PBE gives nitrogen incorporated on the oxygen sublattice (N_O) in cubic OsCaBa₂O₆ (Fm3̄m) (8.33% N doping) a density of states within about 0.4 eV of the Fermi level of 0.303 states/eV per atom, a spin polarisation near the Fermi level of 47.54 %, a net spin moment of the cell of 2.803 μB and a largest spin moment on one atom of 1.286 μB.

PBE predicts that monoclinic Ta₂HfC₃ (P2/m) has a density of states within about 0.4 eV of the Fermi level of 0.282 states/eV per atom.

PBE predicts that orthorhombic WTaN₂ (Pmm2) has a density of states within about 0.4 eV of the Fermi level of 0.398 states/eV per atom.

PBE gives trigonal MoTaSe₃Te (P3m1) (remark: doubtful) a density of states within about 0.4 eV of the Fermi level of 0.457 states/eV per atom.

rev-vdW-DF2 predicts that monoclinic Zr₂Pb₂Se₅S (Pm) (remark: doubtful: the average over energy may be far from the value at the Fermi level itself, and can even change the other way) has a density of states within about 0.4 eV of the Fermi level of 0.258 states/eV per atom.

PBE predicts that a neutral vacant lithium site (Va_Li) in cubic LiPd₂Mn (Fm3̄m) (32-site supercell) has a density of states within about 0.4 eV of the Fermi level of 0.328 states/eV per atom, a spin polarisation near the Fermi level of -8.58 % and a largest spin moment on one atom of 3.828 μB.

LDA gives tetragonal NbTiC₂ (P4/mmm) a density of states within about 0.4 eV of the Fermi level of 0.312 states/eV per atom.

r²SCAN gives a neutral O interstitial in Zr2CN (R-3m) (28-atom cell) a density of states within about 0.4 eV of the Fermi level of 0.198 states/eV per atom.

PW91 predicts that tetragonal NbHfC₂ (P4/mmm) has a density of states within about 0.4 eV of the Fermi level of 0.277 states/eV per atom.

PBE predicts that InCu3O2 (R-3m) has a density of states within about 0.4 eV of the Fermi level of 0.112 states/eV per atom.

PBEsol predicts that a neutral vacant silicon site (Va_Si) (site 1 of 4) in orthorhombic GeSi₄C (Imm2) (30-site supercell) has a density of states within about 0.4 eV of the Fermi level of 0.072 states/eV per atom.

PBEsol gives the neutral nitrogen self-interstitial (Nᵢ) in hexagonal Ni₃N (24-site supercell) a density of states within about 0.4 eV of the Fermi level of 0.601 states/eV per atom.

LAK gives rhombohedral Co₃RuSi₄ (R3) (remark: doubtful) a density of states within about 0.4 eV of the Fermi level of 0.250 states/eV per atom and a spin polarisation near the Fermi level of 3.01 %.

WC gives hexagonal MoN (P6₃/mmc) a density of states within about 0.4 eV of the Fermi level of 0.446 states/eV per atom.

PBE gives monoclinic PdPtTe₂Se₂ (Pm) a density of states within about 0.4 eV of the Fermi level of 0.379 states/eV per atom.

PBE predicts that tin incorporated on the silicon sublattice (Sn_Si) in hexagonal CuLaSi (P6₃/mmc) (substitution level 1/8) has a density of states within about 0.4 eV of the Fermi level of 0.578 states/eV per atom.

PBE predicts that antimony incorporated on the tin sublattice (Sb_Sn) in hexagonal Ti₆BSn₂ (P6̄2m) (substitution level 1/6) has a density of states within about 0.4 eV of the Fermi level of 0.773 states/eV per atom.

RPBE gives Hf3Zr4C2N5 (I4mm) a density of states within about 0.4 eV of the Fermi level of 0.264 states/eV per atom.

r2SCAN+rVV10 gives trigonal Ti₄HfS₃Se₇ (P3m1) a density of states within about 0.4 eV of the Fermi level of 0.192 states/eV per atom.

PBE predicts that rutile VO₂ has a density of states within about 0.4 eV of the Fermi level of 0.520 states/eV per atom, a spin polarisation near the Fermi level of 79.77 % and a largest spin moment on one atom of 0.900 μB.

PBE gives trigonal NbTaC (P3m1) a density of states within about 0.4 eV of the Fermi level of 0.360 states/eV per atom.

AM05 gives silver incorporated on the ruthenium sublattice (Ag_Ru) (site 2 of 3) in hexagonal IrRu₅ (P6̄m2) (20% Ag doping) (remark: doubtful: the average over energy may be far from the value at the Fermi level itself, and can even change the other way) a density of states within about 0.4 eV of the Fermi level of 0.906 states/eV per atom.

PBE predicts that a neutral vacant copper site (Va_Cu) (8-fold site) in hexagonal Cu₅Ca (P6/mmm) (36-site supercell) has a density of states within about 0.4 eV of the Fermi level of 0.394 states/eV per atom.

PBE gives cubic NbHf₃N₄ (Pm3̄m) a density of states within about 0.4 eV of the Fermi level of 0.370 states/eV per atom.

r²SCAN gives zinc incorporated on the silicon sublattice (Zn_Si) in cubic Cr₃Si (Pm3̄n) (25% Zn doping) a density of states within about 0.4 eV of the Fermi level of 0.644 states/eV per atom.

r²SCAN predicts that a neutral Ge-on-Pd antisite in Heusler LiPd2Ge (Fm-3m) (32-atom cell) has a density of states within about 0.4 eV of the Fermi level of 0.344 states/eV per atom.

PBE gives hexagonal MoTiN₂ (P6₃/mmc) a density of states within about 0.4 eV of the Fermi level of 0.538 states/eV per atom.

PBE gives Fe substituting for Ni in MnP-type NiSi (Pnma) (12.5% Fe) a density of states within about 0.4 eV of the Fermi level of 0.312 states/eV per atom.

optB88-vdW gives nickel incorporated on the copper sublattice (Ni_Cu) in hexagonal CuSrP (P6₃/mmc) (25% Ni doping) a density of states within about 0.4 eV of the Fermi level of 0.253 states/eV per atom.

TPSS predicts that tantalum incorporated on the niobium sublattice (Ta_Nb) in orthorhombic NbTiGe₄ (F222) (16.7% Ta doping) has a density of states within about 0.4 eV of the Fermi level of 0.354 states/eV per atom.

PBEsol gives a neutral titanium antisite on the cobalt site (Ti_Co) in C15 Co₂Ti (24-site supercell) a density of states within about 0.4 eV of the Fermi level of 1.332 states/eV per atom.

r²SCAN predicts that W substituting for Mo in MoB (C2/c) (1 in 14) has a density of states within about 0.4 eV of the Fermi level of 0.407 states/eV per atom.